Computed values

When Tl3ZnCl5 (I4/mcm) is calculated with HSE06@PBE, the calculated smallest valence-to-conduction band gap at the same k-point is 3.959 eV. We ran rSCAN on Al3AsSb2 (I-4m2) and found that its calculated smallest valence-to-conduction band gap at the same k-point is 1.279 eV. We ran GGA-PBE on Si2GeO6 (C2) (+1.6% biaxial strain in the (010) plane) and found that its calculated smallest valence-to-conduction band gap at the same k-point is 4.647 eV. We ran HSE06@PBE on SrCa2F6 (I4/mmm) (+3% uniaxial strain along [100]) and found that its calculated smallest valence-to-conduction band gap at the same k-point is 9.324 eV. We ran GGA-PBEsol on Mg3ZnS2Se2 (I4/mmm) (+2.25% uniaxial strain along [100]) and found that its calculated smallest valence-to-conduction band gap at the same k-point is 1.059 eV. When LaLuAl2O6 (P2_1/c) is calculated with HSE03, the calculated smallest valence-to-conduction band gap at the same k-point is 4.585 eV. When Cs2CaSnBr6 (P4/mmm) (at 0.5 GPa) is calculated with HSE06@PBE, the calculated smallest valence-to-conduction band gap at the same k-point is 1.698 eV. When ε-Lu2S3 is calculated with HSE06@PBE, the calculated smallest valence-to-conduction band gap at the same k-point is 3.945 eV. When HgZn3S4 (P3m1) is calculated with B3LYP, the calculated smallest valence-to-conduction band gap at the same k-point is 2.273 eV. When NaLi2CuTiSe4 (P-42m) is calculated with GGA-PBE, the calculated smallest valence-to-conduction band gap at the same k-point is 1.855 eV. We ran HSE on TiPN3 (Amm2) and found that its calculated smallest valence-to-conduction band gap at the same k-point is 1.570 eV. When NaBiSe2 (R-3m) is calculated with revPBE+D3(BJ), the calculated smallest valence-to-conduction band gap at the same k-point is 1.265 eV.